cubic boron nitride, Co-on-B substitution, net spin 1 μB at charge +1 and 2 μB at charge 0 by HISS + one-dimensional multiphonon theory with HSE06 coupling (remark: from an extrapolated curve; such values missed their lab check badly, and real capture can be far faster) => direct multiphonon capture cross-section at 300 K (hole capture at charge 0) 1.3e-16 cm²
YAl3N4 (space group #8), Er-on-Al substitution, an ordered alloy, on the 2a site with 4 N neighbours at a mean 1.96 Å by r2SCAN meta-GGA => Bader charge of the Er atom (defect charge 0) 1.90 e
reaction Al(CH3CH(CH2)CH3)3Cl* + Co(tmeda)Cl* → Co(CH3CH(CH2)CH3)(tmeda)Cl* + Al(CH3CH(CH2)CH3)2Cl* on Al/Co-terminated CoAl(110), tmeda: tetramethylethylenediamine by harmonic transition-state theory on rev-vdW-DF2 (remark: this method missed its lab check on barriers; only an estimate, as no saddle converged) => log10 of the forward rate constant in s⁻¹ (200 °C, per site at unit coverages) -9.6, log10 of the forward rate constant in s⁻¹ (300 °C, per site at unit coverages) -5.8, log10 of the forward rate constant in s⁻¹ (400 °C, per site at unit coverages) -3.1
cubic Sc2O3 (space group Ia-3), interstitial N by r²SCAN with HSE06 band edges (remark: a lower state may be missing) => zero phonon line (electron capture at charge 0) 2.93 eV, relaxation energy (electron capture at charge 0) 1.10 eV, mean phonon energy (electron capture at charge 0) 94 meV, lower bound on the Huang Rhys factor (electron capture at charge 0) 11.7, classical barrier to nonradiative capture (electron capture at charge 0) 0.76 eV, emission width at 300 K (electron capture at charge 0) 0.78 eV
reaction Rh(EtCp)(cod)* + H* → Rh(cod)* + EtCpH* on Rh(111) precovered with 10.2 H per nm², 1.57 nm² cell, EtCpH: 1-ethylcyclopentadiene, cod: 1,5-cyclooctadiene by r²SCAN+rVV10//rev-vdW-DF2 (remark: the same calculation in rev-vdW-DF2 missed its lab check on clean surfaces' barriers; the barrier may be too high, as the path starts above the reactants' lowest state; the path may rise further; a lower path may have been missed; only an estimate, as no saddle converged; the slab's lower magnetic state isn't used) => activation barrier from the separately adsorbed reactants 1.12 eV
Si-N bond breaking in silicon nitride (modeled by the cluster Si(OH)F2-NHSiH3) by an aqueous F⁻/NH4⁺ etchant, 3 further explicit waters, etchant at 1 mol/L, its parts already together, associative path by ωB97M-V/SMD//B3LYP-D4 (remark: this method missed its lab check) => electronic energy of the reactant complex relative to the separated reactants -46.6 kJ/mol, electronic energy of the first transition state relative to the separated reactants (Si-F forms) -45.8 kJ/mol, electronic energy of the first intermediate relative to the separated reactants (adduct) -87.5 kJ/mol, electronic energy of the second transition state relative to the separated reactants (2 H transfers) -26.3 kJ/mol, electronic energy of the second intermediate relative to the separated reactants (adduct) -51.3 kJ/mol, electronic energy of the third transition state relative to the separated reactants (H transfer) -44.9 kJ/mol
Al2O3 on In0.5Ga0.5As(110), Ga atom (bonded to 1 F at 2.02 Å and 3 As at 2.43 to 2.50 Å; bonded to the added F; 1.4 Å into the In0.5Ga0.5As from the interface) at a Ga dangling bond (backed by three As) with added F (charge 0; 0.6 Å into the In0.5Ga0.5As from the interface) in a stack by HSE06 hybrid DFT (remark: one small model of the interface; the alloy is an ordered stand-in) => intrinsic-atomic-orbital (IAO) charge of Ga (ground state) 0.35 e
monoclinic HfO2 (space group P21/c), Y on Hf's site next to interstitial Li, charge -1, spin 1/2, about C1 symmetry, nucleus: Y with 7 O at 2.16 to 2.33 Å, part of the defect, 3.51 Å from the atom with the most spin by PBEsol on HSE06 geometries (remark: this charge is never the stable one) => net spin on the atom (in its Voronoi cell) 0.002 electrons
HfZrO4 (space group Pc), S on O's site, on the O site with 2 Hf + 2 Zr neighbours at a mean 2.19 Å, net spin 1 μB at charge +5 and 0 μB at charge +4, in a metastable form at charge +5 by HSE06 + one-dimensional multiphonon theory (remark: it has rearranged away from the named sites; one charge is never the lowest (negative U); an unsure charge correction; a lower structure may be missing; the host also self-traps holes; the repulsion is overstated; such values missed their lab check badly, and real capture can be far faster) => direct multiphonon capture cross-section at 300 K (hole capture at charge +4) 1.7e-23 cm², direct multiphonon capture cross-section at 450 K (hole capture at charge +4) 6e-22 cm², direct multiphonon capture coefficient at 300 K (hole capture at charge +4) 1.2e-16 cm³/s, activation energy of the capture cross-section near 300 K (hole capture at charge +4) 0.25 eV
polar Pca2_1 Hf0.5Zr0.5O2(001) slab between the (110) faces of two molybdenum electrodes shorted together, 8 cation planes thick, ordered alloy, bcc Mo strained to fit the film, abrupt single-domain model, polarization counted from cubic fluorite, with Hf in place of all the outermost cations at its top interface, polarized away from the top interface by TASK on r²SCAN+rVV10 geometries (remark: the same calculation in HSE06 missed its lab check) => electron barrier (interface that the polarization points away from) 1.86 eV, electron barrier (interface that the polarization points toward) 1.94 eV, hole barrier (interface that the polarization points away from) 3.47 eV, hole barrier (interface that the polarization points toward) 3.40 eV
TiSi2 (space group Cmcm), dissolved Mo, rich limits set by the pure elements or spontaneous vacancies, ignoring other compounds by RPBE on r²SCAN geometries (remark: the same calculation in r2SCAN missed its lab check) => equilibrium activation energy of diffusion by Ti vacancies, from its most stable site (Ti-rich) 7.56 eV, equilibrium activation energy of diffusion by Ti vacancies, from its most stable site (Si-rich) 5.70 eV
loss of one H atom from adsorbed CH2CCHCCH to the surface, forming CH2CCHCC* and H*, on Al-terminated NiAl(100) by r²SCAN+rVV10//rev-vdW-DF2 (remark: the same calculation in rev-vdW-DF2 missed its lab check) => activation barrier from the adsorbed reactant 1.32 eV, energy of the transition state relative to the gas-phase reactant -3.53 eV
zinc-blende GaP (space group F-43m), In migration by the interstitial mechanism, path: the lowest for long-range travel, charge +1 by HSE06 hybrid DFT (remark: not checked against measurements) => migration barrier 1.20 eV
germanium (100) surface in the 2×1 reconstruction with one hydrogen atom at each end of every dimer, etch step (*Ge)2(*GeH)Ge• + CCl4(g) → (*Ge)2(*GeH)GeCl + CCl3(g) (the dangling bond taking Cl from CCl4), 1.28 nm² cell by RPBE//r²SCAN+rVV10 (remark: not checked against measurements) => adsorption energy before reaction (negative if bound) 0.13 eV, reaction energy (from the separated reactants to the separated products) -0.79 eV, reaction energy (from the separated reactants to the adsorbed products, before desorption) -0.63 eV, desorption energy of the gaseous product -0.16 eV
InAl3P4 (space group #215), Fe at an interstitial site, an ordered alloy, with the pure elements as reservoirs by HSE06 hybrid DFT (remark: a lower state may be missing; a hybrid suits this metal reservoir poorly; not checked against measurements) => formation energy with Fermi level in mid gap 1.49 eV, most stable charge with Fermi level in mid gap 1 e, formation energy with Fermi level at valence band top (charge +2) -0.54 eV, formation energy with Fermi level at valence band top (charge +1) 0.29 eV, formation energy with Fermi level at valence band top (charge 0) 2.31 eV
C-doped InSb (F-43m, 9.0×10²⁰ cm⁻³, 6.25% of Sb sites substituted), periodic array of neutral dopants, at the undoped r2SCAN+rVV10 lattice, no spin-orbit coupling by r2SCAN meta-GGA (remark: not checked against measurements; the doped cell's gap is inverted) => Fermi level below the valence band edge 0.265 eV, Fermi level below the conduction band edge 0.034 eV
gaseous TiCl4(OMe2), name: tetrachloro(dimethyl ether)titanium by G0W0@ωB97X-D3(BJ)//ωB97X-D3(BJ) (remark: not checked against measurements) => binding energy of occupied level 1 (counted from the highest, with levels of like energy grouped) 11.0 eV, binding energy of occupied level 2 (counted from the highest, with levels of like energy grouped) 11.4 eV, binding energy of occupied level 3 (counted from the highest, with levels of like energy grouped) 11.5 eV, binding energy of occupied level 4 (counted from the highest, with levels of like energy grouped) 11.8 eV, binding energy of occupied level 5 (counted from the highest, with levels of like energy grouped) 12.3 eV, binding energy of occupied level 6 (counted from the highest, with levels of like energy grouped) 12.7 eV
adsorbate-free Mo(110), C atom (in C2H6N; bonded to 3 H and N; one of 2 alike) of reacted W(NtBu)2(NMe2)2 (split into C10H24N3W (on Mo) and C2H6N (on Mo)), coverage 0.65 per nm² by r²SCAN+rVV10 (remark: other products may be lower) => bond length C-H 1.10 Å, bond length C-N 1.47 Å, height above the adsorbate-free surface's top heavy atom 2.7 Å
hydroxylated bixbyite In2O3(111), with 3.4 bridging OH per nm², reaction O-H* + SiCl4 → O-SiCl3* + HCl (first ligand exchange), 1.78 nm² cell by r²SCAN+rVV10 (remark: the saddle covers only a later part of the step) => H-Cl distance at the transition state (a bond that the reaction forms) 1.42 Å, Si-O distance at the transition state (a bond that the reaction forms) 1.59 Å, O-H distance at the transition state (a bond that the reaction breaks) 1.42 Å, Si-Cl distance at the transition state (a bond that the reaction breaks) 3.78 Å
a-InGaZnO4 model prepared by cooling at 3 K/ps, interstitial H (charge 0; as H on metal; nearest metals Zn at 1.8 Å, Ga at 2.7 Å, Zn at 2.8 Å, Ga at 3.1 Å and Ga at 3.2 Å) by HSE06 hybrid DFT (remark: not checked against measurements; a learned potential made the glass) => energy relative to the mean of the two neighbouring charge states (positive if this form is never stable, counting only the hydride at -1) 2.15 eV
amorphous Ga-Zn mixed oxide with a molar Ga-to-Zn ratio of 2:1, Ga atom (neighbours O at 1.83, 1.87 and 1.89 Å; nearest metal Zn at 2.75 Å; 1.82 Å from the defect) with the most spin in its sphere at an O vacancy (charge +1; the missing O was bonded to 2 Ga and 1 Zn; nearest metals Ga at 1.8 Å, Zn at 1.9 Å, Ga at 2.2 Å, Ga at 2.7 Å and Zn at 3.3 Å) by r2SCAN meta-GGA (remark: not checked against measurements; a learned potential made the glass; this method's Ga and In couplings were 30 to 70% too small in two measured radicals; the isotropic part lacks core polarization; this form is never the stable one in HSE06) => isotropic ⁶⁹Ga hyperfine coupling 2192 MHz, principal ⁶⁹Ga hyperfine value (smallest in size) 2114 MHz, principal ⁶⁹Ga hyperfine value (middle in size) 2118 MHz, principal ⁶⁹Ga hyperfine value (largest in size) 2344 MHz
alpha-Al2O3 (space group R-3c), Ta on Al's site, charge +1, spin 1/2, about C1 symmetry, nucleus: Al with 6 O at 1.84 to 1.99 Å, 3.54 Å from the atom with the most spin by HSE06 hybrid DFT (remark: the isotropic part lacks core polarization) => principal ²⁷Al hyperfine value (smallest in size) 22.1 MHz, principal ²⁷Al hyperfine value (middle in size) 22.3 MHz, principal ²⁷Al hyperfine value (largest in size) 27.2 MHz
aqueous [V(C2H5NO2)(OH)(H2O)4]²⁺, octahedral, triplet, ligand bound by 1 carboxyl O, protonated at amine N; ligand, in any protonation state: glycinate by ωB97M-V/SMD//B3LYP-D4 with no outer waters => intrinsic atomic orbital charge on V 1.47 e, intrinsic atomic orbital charge on the glycinate ligand 0.37 e, intrinsic atomic orbital charge on the hydroxide ligand -0.44 e, mean intrinsic atomic orbital charge per water ligand 0.15 e, intrinsic atomic orbital charge on the most positive H 0.444 e, spin population on V 2.00
CoSi (space group P213), N trapped at a vacancy of Si, N next to 3 Co by PBEsol on rescaled r²SCAN geometries (remark: not checked against measurements) => binding energy of interstitial N to the vacancy (positive if they attract, without zero-point energy) 2.00 eV, binding energy of interstitial N to the vacancy (positive if they attract, with zero-point energy from r2SCAN) 2.04 eV
4H-SiC (space group P63mc), Nb on Si's site, in its lowest form at each charge by DD-r²SCAN (remark: not checked against measurements) => relaxation volume (charge 0) 8.6 Å³, slope of the formation energy with tensile biaxial strain in the (001) plane (charge 0) -292 meV/%, slope of the formation energy with tensile strain under uniaxial stress along [100] (charge 0, minimum over orientations) -127 meV/%, slope of the formation energy with tensile strain under uniaxial stress along [100] (charge 0, maximum over orientations) -95 meV/%
near-interface N-Ga3 dangling bond for Al2SiO5 on GaN(0001), 1.0 Å into the GaN from interface 2, the N face, (000-1), of GaN against Al2SiO5, total charge 0, reaction: N-H → bare N + H on a nearby anion by HISS (remark: one path at one site in one model; not checked against measurements) => forward barrier 1.93 eV
a-InGaZnO (In:Ga:Zn = 1:4:1), O atom (bonded to 3 Ga; 2.36 Å from the defect) at an O vacancy (charge +2; the missing O was bonded to 3 Ga; nearest metals Ga at 1.7 Å, Ga at 2.3 Å, Ga at 2.3 Å, Ga at 3.4 Å and Ga at 3.6 Å) by r2SCAN meta-GGA (remark: not checked against measurements; a learned potential made the glass; without the cell's charged background, about 0.2 eV higher per unit of positive charge; with the core hole its sign may differ) => initial-state O 1s binding-energy shift (relative to its element's mean in the defect-free film) 0.77 eV, initial-state O 1s binding-energy shift (relative to the same atom without the defect) 0.39 eV
a-InGaZnO (In:Ga:Zn = 3:1:1), O atom (bonded to 2 In and 1 Ga at 1.87 to 2.16 Å) (the higher in coupling of 2 such), defect-free, quenched sample 6 by r²SCAN with semicore states (remark: such values missed their lab check; a learned potential made the glass) => quadrupole coupling C_Q of ¹⁷O 5.22 MHz
rutile tin dioxide, Mn at an interstitial site, in the lowest form on its migration path by HSE06 hybrid DFT (remark: the supercell may bias an open shell's anisotropy; not checked against measurements) => lowest principal value of the elastic dipole (positive if it expands the crystal) (charge +2, Fermi level at the valence band top) 8.0 eV, middle principal value of the elastic dipole (positive if it expands the crystal) (charge +2, Fermi level at the valence band top) 14.2 eV, highest principal value of the elastic dipole (positive if it expands the crystal) (charge +2, Fermi level at the valence band top) 19.4 eV
otherwise hydrogen-covered silicon (110) face, band of the symmetric B-H stretch of BH2 bonded to two Ge (one mode per cell) at the reacting site after the step B2H6(g) → BH3* + BH3(g) (at two bonded surface atoms (bare Ge and bare Ge)), 1.3 nm² cell by GGA-PBEsol (remark: not checked against measurements; the product may have lower forms) => infrared intensity (per cell, field normal to the surface) 12 km/mol
In atom inserted into amorphous Zr2Al2O7, charge +3, mean over cells by r2SCAN meta-GGA (remark: a learned potential made the glass) => Bader charge of In (at the transition state of migration) 1.96 e, net spin moment (at the transition state of migration) 0.0 μB, distance from In to its nearest atom (at the transition state of migration) 1.98 Å, strain energy of the glass (at the transition state of migration) 8.76 eV
the gas-phase ion-pair formation e⁻ + Ru(CO)4(py) → Ru(CO)3(py)⁻ + CO⁺ + e⁻, py: pyridine by ωB97M-V//ωB97X-D3(BJ) (remark: not checked against measurements) => thermochemical threshold energy at 0 K 14.46 eV